rev-vdW-DF2 run on solid Ni(C4H11NO)(acac)2 (C4H11NO has SMILES CN(C)CCO), molecular solid, P-1, 2 f.u. per primitive cell (remark: this method missed its lab check on differences between like compounds) finished: zero-point energy change on sublimation = -6.2 kJ mol⁻¹
DD-PBE0 run on O_i in a-InGaZnO4 (quench rate 3 K/ps), at a site where it rests at charge 0 as a peroxide ion, with O bonded to Ga at 2.06 Å, In at 2.37 Å, In at 2.44 Å, and O bonded to Ga at 1.86 Å, In at 2.44 Å, Fermi level at the conduction band minimum, against ½O2 (remark: a learned potential made the glass; not checked against measurements, and a related check on crystals missed; a single hole may be bound too weakly; one site in one model) finished: E_form, charge state -1 = -0.05 eV
LAK run on YRh5 (P6/mmm), r2SCAN-optimized geometry finished: v_F (Fermi-surface average) = 4.52 ×10⁵ m/s
r2SCAN+rVV10 run on SiMe3(NHSiMe3) adsorbed on a free monolayer of MoS2, coverage 0.72 per nm², intact finished: sum of the net atomic Bader charges over the adsorbate = 0.00 e, vacuum-level change caused by the adsorbate = 0.02 eV
rev-vdW-DF2//r2SCAN+rVV10 run on α-cristobalite SiO2(101) with 4.9 single silanols per nm², in which 1.2 OH per nm² have been replaced by Cl, reaction OH(surface) + 1/2 Cl2(g) → Cl(surface) + 1/2 O2(g) + 1/2 H2(g), simulation cell with a 1.63 nm² cross-section parallel to the surface (remark: not checked against measurements) finished: mean reaction energy between zero coverage and this coverage = 1.73 eV
ωB97M-V//r2SCAN+rVV10 run on Ge(100)-(2×1), with one H on each dimer atom, reaction Ge-H* + SnCl4 → Ge-SnCl3* + HCl, 1.28 nm² cell (remark: not checked against measurements) finished: energy of the separated products relative to the separated reactants = -0.61 eV
rev-vdW-DF2 run on Al(C2H5)3 on Al/Ni-terminated NiAl(110) with 12.8 preadsorbed Al atoms/nm², 0.94 nm² of surface per periodic cell (remark: an adsorbed state may be short-lived) finished: Bader net charge Q_ads = -0.37 e, ΔΦ_ads = -0.26 eV, ω_max of the adsorbate (harmonic) = 3000 cm-1
r2SCAN-D4//ωB97X-D3(BJ) run on the gas-phase dissociative electron attachment e⁻ + MoCpMe2 → MoCpMe + CH3⁻ (remark: not checked against measurements; a ground state's spin is unsure) finished: thermodynamic threshold energy at 0 K = 2.37 eV